Calculated properties

| Compound | Space group | Functional | Total magnetic moment per atom [μ_B/atom] |
|---|---|---|---|
| K2Nb3SbO11 | P-1, no. 2 | DFT (r2SCAN) | 0.0 |
| Sc2OsCd | P4/mmm, no. 123 | r2SCAN+rVV10 | 0.0 |